DFT results

r²SCAN run on potassium hexafluorophosphate (KPF6) (R-3), [0001], [11-20] shear strain component = +3.6% finished: mean distance to the nearest neighbour = 1.770 Å, shortest distance from F to its first shell of neighbours = 1.617 Å, longest distance from F to its first shell of neighbours = 1.619 Å
r²SCANh run on B2 strontium monoxide finished: calculated band gap = 4.1 eV; vs measured: SrO (Fm-3m): band gap 5.8 eV
r²SCAN run on tantalum(III) nitride (TaN) (P63mc) finished: formation energy = -0.9 eV/atom; vs measured: TaN (hexagonal): formation enthalpy -251 kJ/mol, or -1.3 eV/atom (298 K)
HSE run on Pd5Pt (P-62m) finished: volume = 15 Å³/atom
PET-OMat-S (machine-learned potential) run on Ca2FeRu3Si2P2 (Iba2) finished: transverse speed of sound in a polycrystal = 3.628 km/s, elastic Debye temperature = 473.0 K
SG4 run on HfZrAg (Immm) (remark: doubtful: it includes the strain energy of another functional's geometry) finished: formation energy = -0.1 eV/atom
r²SCAN+rVV10 run on disilver dimolybdate (Ag2Mo2O7) (P-1), +2% equibiaxial strain in (100), other strain components zero (remark: doubtful) finished: hole mass (harmonic mean over directions) = 2.078 m_e
HSE run on HgMg7S6Se2 (P3m1) finished: onset of strong absorption (10 per μm) = 4.302 eV, reflectance at 589 nm = 13.81 %, refractive index at 589 nm = 2.183, extinction coefficient at 589 nm = 0.000, refractive index at 193 nm = 2.955, extinction coefficient at 193 nm = 0.880
r²SCAN+rVV10 run on C4Cl3CoO4Si (R3), uniaxial strain ∥ [11-20]: -1.5% finished: mean electron effective mass = 6.59 m_e
PET-OMAD-S (machine-learned potential) run on tantalum monophosphide (TaP) (I41md), uniaxial strain ∥ [110]: -0.8% finished: volume = 15 Å³/atom
HSE run on Ru4Au5 (I4/mmm) finished: calculated band gap = 0.0 eV
HSE06@PBE run on Mg2SiGeO6 (P1), uniaxially strained by +1.5% along [001], zero transverse strain finished: calculated band gap = 2.5 eV
HSE06+D3 run on rock salt magnesium telluride (remark: doubtful: two programs disagree under rev-vdW-DF2) finished: energy relative to the P-3m1 structure = -23.35 meV/atom
GGA-PBEsol run on Fe6Al2N (P4/mmm) finished: density = 6.964 g/cm³, mean distance to the nearest neighbour = 2.146 Å, lattice constant a = 3.714 Å, lattice constant c = 6.966 Å, mean distance from the Al site to its 12 nearest neighbours = 2.574 Å
GGA-PBEsol run on SrLa2HfO6 (R-3) finished: formation energy = -3.4 eV/atom
vdW-DF2 run on In4Se5S3 (Cm), Cm order with 52% unlike pairs (remark: doubtful: the gap is so narrow that the bands may be crossed or inverted) finished: calculated band gap = 0.1 eV
Stillinger-Weber (force field) run on ordered ZnSe0.2Te0.8 (I-4m2) finished: bulk modulus = 59 GPa
PET-MAD-S 1.6 (machine-learned potential) run on ZrAgAl (P-62m) finished: shear modulus (Hill average) = 47.56 GPa, Young's modulus (Hill average) = 125.2 GPa, elastic constant C11 = 168.3 GPa, elastic constant C12 = 74.40 GPa, elastic constant C13 = 98.66 GPa, elastic constant C33 = 145.7 GPa
r²SCAN run on Mo2RhNi5 (Amm2) finished: volume = 12 Å³/atom
HSE run on CaGa2Se2Te2 (Cccm) finished: bulk modulus = 31 GPa
PET-MAD-S 1.6 (machine-learned potential) run on KAuCdSe2 (P2/c) finished: volume = 29 Å³/atom
HSE run on vacancy-ordered double perovskite Rb2SeBr6 (Fm-3m), at 2 GPa finished: volume = 30 Å³/atom
HSE run on Fe4Ir2GaSn (P-4m2) finished: density of states within about 0.2 eV of the Fermi level = 0.249 states/eV per atom, spin polarisation near the Fermi level = 25.27 %, largest spin moment on one atom = 3.473 μB
GGA-PBEsol run on Hf4Co2NiIr (Pmm2) finished: formation energy = -0.6 eV/atom